La2 O2 Te1 (I4/mmm, no. 139), (103) facet, top layer O, then La2Te; r2SCAN; calculated surface band gap: 1.88 eV
Mg1 O4 Zn1 Zr1 (Imma, no. 74), (101) facet, top layer a half-occupied layer of Mg, then Zn; r2SCAN; calculated surface band gap: 3.18 eV
Bi1 O3 Y1 (Pnma, no. 62), (010) facet, top layer a half-occupied layer of BiO, then O; r2SCAN; calculated surface band gap: 3.23 eV
Sr2ZnHfS5 (Cmc21), (130) surface, ending in S over S and S; r2SCAN; calculated surface band gap: 1.27 eV
Al2 S4 Sr1 (Cccm, no. 66), (010) facet, top layer a half-occupied layer of Sr, then S; r2SCAN; calculated surface band gap: 3.91 eV
CdI2-type GeI2 (P-3m1), (0001) surface, ending in I over Ge; r2SCAN+rVV10; calculated surface band gap: 2.19 eV
CuGa4AlTe8 (P-42m), (001) surface, ending in half a plane of Cu over 2 Te; r2SCAN+rVV10; calculated surface band gap: 0.51 eV
alpha-GeSe (Pnma, no. 62), (201) facet, top layer Se, then Se and 2 Ge; r2SCAN+rVV10; calculated surface band gap: 0.92 eV
In1 La1 O6 Te1 (P-31c, no. 163), (10-10) facet, top layer In (out of InTeO2), then 2 O, TeO2 (out of InTeO2) and 2 O; r2SCAN; calculated surface band gap: 2.87 eV
Mo1 O4 Sr2 (Pbca, no. 61), (010) facet, top layer O, then Sr; r2SCAN+U; calculated surface band gap: 1.15 eV
Ag1 Ge1 La3 S7 (P63, no. 173), (11-20) facet, top layer La, then S; r2SCAN; calculated surface band gap: 1.05 eV
Ca2SnS4 (Pnma), (010) surface, ending in half a plane of Ca over S; r2SCAN+rVV10; calculated surface band gap: 2.53 eV
2H-BaNiO3 (P63/mmc), (10-10) surface, ending in Ba over O; r2SCAN+U; calculated surface band gap: 1.80 eV
As4 O9 Y2 (P-1, no. 2), (010) facet, top layer YO, then AsO; r2SCAN; calculated surface band gap: 3.60 eV
F2 O6 P2 Pt1 (P-3, no. 147), (01-13) facet, top layer F, then a half-occupied layer of O, P, O, O, F, Pt and O; r2SCAN+rVV10; calculated surface band gap: 2.69 eV
Ca2Sb2S5 (P21/c), (10-1) surface, ending in Sb2S over S; r2SCAN+rVV10; calculated surface band gap: 0.78 eV
Zr2N2S (P-3m1), (10-10) surface, ending in half a plane of S over ZrN; r2SCAN; calculated surface band gap: 0.89 eV
Rb2Co3S4 (Ibam), (110) surface, ending in Rb over 2 S; r2SCAN; calculated surface band gap: 0.96 eV
delafossite AgAlO2 (R-3m, no. 166), (11-20) facet, top layer AgAlO2, then AgAlO2; r2SCAN; calculated surface band gap: 1.86 eV
Mg1 O4 Rh1 Sc1 (Imma, no. 74), (110) facet, top layer a half-occupied layer of Mg, then 2 O; r2SCAN; calculated surface band gap: 0.87 eV
Bi2 O9 Sr1 Ta2 (Aea2, no. 41), (100) facet, top layer a half-occupied layer of O, then SrBi2Ta2O3; r2SCAN; calculated surface band gap: 2.62 eV
Al1 In1 O6 Zn3 (R3m, no. 160), (11-20) facet, top layer Al1 In1 O6 Zn3, then Al1 In1 O6 Zn3; r2SCAN; calculated surface band gap: 1.49 eV
B1 Ba2 N3 Sr1 (P4/mmm, no. 123), (101) facet, top layer a half-occupied layer of Sr, then Ba; r2SCAN (remark: The ionisation energy lies outside the usual range, so it may be wrong); calculated surface band gap: 0.00 eV
C6H5Br3Se (C2/c, no. 15), (010) facet, top layer a half-occupied layer of Br, then 2 Se; r2SCAN+rVV10; calculated surface band gap: 1.69 eV
alpha-SrGeO3, (10-1) facet, top layer O, then Sr; r2SCAN; calculated surface band gap: 3.49 eV
Ba2 O9 P2 Te1 (P-1, no. 2), (001) facet, top layer O, then Ba; r2SCAN; calculated surface band gap: 3.64 eV
omeiite (OsAs2) (Pnnm), (101) surface, ending in As over Os; r2SCAN; calculated surface band gap: 0.00 eV
β-VO(SO4) (Pnma, no. 62), (101) facet, top layer O, then V; r2SCAN+U; calculated surface band gap: 1.22 eV
K2 O2 Pb1 (P-1, no. 2), (010) facet, top layer Pb, then K; r2SCAN; calculated surface band gap: 2.22 eV
AgCu2PSe4 (I-42m), (001) surface, ending in half a plane of Cu over 2 Se; r2SCAN; calculated surface band gap: 0.53 eV
Cl2 O7 Sm2 Ta2 (C2/m, no. 12), (010) facet, top layer Cl2 O7 Sm2 Ta2, then Cl2 O7 Sm2 Ta2; r2SCAN (remark: 4f levels left out); calculated surface band gap: 3.09 eV
Ag2 Sn1 Te3 (Cmc21, no. 36), (100) facet, top layer AgTe, then SnTe; r2SCAN+rVV10; calculated surface band gap: 0.24 eV